compound	space group	system	functional	remark	result	observed
L12 FePd3	-	-	BLYP	-	DOS near EF (about ±0.4 eV) 1.062 states/eV per atom; spin polarization near the Fermi level -56.67 %; largest atomic spin magnetic moment 3.147 Bohr magnetons	ordered moment = 2.86 μB (Cu3Au type, for Fe)
orthorhombic CFe2PSc	#63	-	LDA	-	DOS near EF (about ±0.4 eV) 0.610 states/eV per atom	-
ilmenite CdSnO3	R-3	Hf substituting for Sn, 1 in 8	BLYP	doubtful: it includes the strain energy of another functional's geometry	ΔE_sub -6.48 eV	-
tetragonal AlGa2NP2	#119	point defect In_Al, on 1 of 5 sublattice sites	HSE06	-	theoretical largest spacing between adjacent energy levels near the Fermi level 1.387 eV; theoretical gap between the highest occupied and lowest unoccupied levels 1.387 eV	-
Pb2AsI	R3m	Sn substituting for As, 1 in 7	MGGAC	-	DOS near EF (about ±0.4 eV) 0.111 states/eV per atom	-
AuInTe2	I-42m	-	r2SCAN+SOC	-	electron effective mass 0.27 m₀	-
Y3PSe2	P-3m1	-	PBEsol	-	frequency of the lowest Γ-point optical mode (negative values denote imaginary frequencies) 102.0 cm⁻¹	-
A15 V3Sn	Pm-3n	Pd substituting for Sn, 1 in 8	OFR2	-	DOS near EF (about ±0.4 eV) 1.268 states/eV per atom	-
monoclinic intermetallic CuAu3Ag6	#5	-	r2SCAN	-	mass density 12.83 g/cc; average nearest-neighbor distance ⟨dNN⟩ 2.817 angstrom; lattice parameter along the a axis 5.010 angstrom; b lattice parameter 14.34 angstrom; cell parameter along the c axis 5.001 angstrom; angle β between the conventional lattice vectors a and c 110.3 deg	-
rhombohedral BCl2O3RbZn2	#155	-	optB88-vdW	doubtful: it includes the strain energy of another functional's geometry	ΔEf -2.07 eV atom⁻¹	-
monoclinic MoNbS3Se	#8	point defect P_Se (next to 3 Mo), on 1 of 6 sublattice sites	LDA	doubtful: it includes the strain energy of another functional's geometry	ΔE_sub 1.19 eV	-
orthorhombic intermetallic MnFe4Ni(010) surface	#38	t_film = 7.1 Å	HSE06	doubtful	workfunction 3.57 eV	-
monoclinic intermetallic Y4CuIn(010) surface	#11	t_film = 10.4 Å	HSE06	-	DOS near EF (about ±0.2 eV) 0.759 states/eV per atom	-
tetragonal Au2GaSb (gold gallium antimonide)	#122	(110) surface plane, t_film = 8.0 Å	r2SCAN	-	DOS near EF (about ±0.2 eV) 0.426 states/eV per atom	-
monoclinic ordered Cd0.8Hg0.2S0.8Te0.2	#8	point defect P_S (site 3 of 4), on 1 of 12 sublattice sites	PBEsol	-	theoretical largest spacing between adjacent energy levels near the Fermi level 0.223 eV; theoretical gap between the highest occupied and lowest unoccupied levels 0.000 eV	-
monoclinic Nb4IrPd3Si4 (niobium iridium palladium silicide)	#6	point defect Ge_Si (site 4 of 4), on 1 of 8 sublattice sites	HSE06	-	ΔE_sub 0.82 eV	-
hexagonal intermetallic Ba4PdCuZn2	#187	-	r2SCAN+SOC	-	DOS near EF (about ±0.4 eV) 0.840 states/eV per atom	-
Li6S2Se	C2/m	As substituting for S, 1 in 8	r2SCAN	-	ΔE_sub 3.51 eV	-
YInIr2O7	Imma	-	r2SCAN-L	-	cell volume per atom 11.8 Å^3/atom	-
monoclinic AsSbSe2U2	#11	-	LDA	-	DOS near EF (about ±0.4 eV) 1.956 states/eV per atom; spin polarization near the Fermi level 78.86 %; largest atomic spin magnetic moment 2.070 Bohr magnetons	-
rhombohedral La3ZnN (lanthanum zinc nitride)	#167	(11-20) surface plane, t_film = 14.1 Å	r2SCAN	-	theoretical VBM–CBM gap 0.00 eV	-
triclinic Br2CoCrTe2	#2	-	optB88-vdW	doubtful: it includes the strain energy of another functional's geometry	ΔEf -0.46 eV atom⁻¹	-
monoclinic NbWCrN3 (niobium tungsten chromium nitride)	#8	neutral point defect V_Cr, periodic cell with 24 atoms	HSE06	-	DOS near EF (about ±0.4 eV) 0.046 states/eV per atom; spin polarization near the Fermi level 37.17 %; net spin magnetic moment per cell 2.041 Bohr magnetons; largest atomic spin magnetic moment 2.949 Bohr magnetons	-
tetragonal intermetallic Co2CuAl3	#123	-	r2SCAN	-	incompressibility 173 GPa	-
monoclinic ordered Zr0.5Ti2.5Pt2Ni	#6	-	HSE06	doubtful: it includes the strain energy of another functional's geometry	enthalpy of mixing ΔH_mix from the P21/m end members Ti3Pt2Ni and Zr3Pt2Ni 8.968 meV per atom	-
monoclinic S4Se2Sn2Ta	#8	-	r2SCAN+D3(BJ)	-	theoretical VBM–CBM gap 0.00 eV	-
cubic intermetallic YbIn3(111) surface	#221	t_film = 10.5 Å	r2SCAN	-	surface energy σ 0.77 J/m2	-
monoclinic BrHORb2(010) surface	#11	t_film = 6.6 Å	HISS	-	theoretical minimum direct band gap 4.921 eV	-
rhombohedral ordered PbS0.25Se0.5Te0.25	#160	-	r2SCAN	-	cell volume per atom 30.0 Å^3/atom	-
monoclinic HfVO4 (hafnium vanadium oxide)	#14	-	vdW-DF	-	total magnetic moment per atom 0.17 μB/atom	-
Y5Ga2Sn	Fmmm	neutral Sn vacancy, 32-atom cell, from the pure elements	HSE06	doubtful: it includes the strain energy of another functional's geometry	ΔEf 3.96 eV	-
Mg3RhGa2	Immm	-	PET-MAD-S 1.6 (machine-learned potential)	doubtful: it relaxed to a cell whose proportions differ from the given one's by over 8%	polycrystalline shear modulus in the Voigt-Reuss-Hill approximation 33.93 GPa; Young's modulus E in the Hill approximation 87.05 GPa; Poisson's ratio from the Hill-averaged bulk and shear moduli 0.283; polycrystalline longitudinal sound velocity 4.785 km/s; transverse elastic wave velocity in the polycrystal 2.633 km/s; ΘD (elastic) 334.4 K	-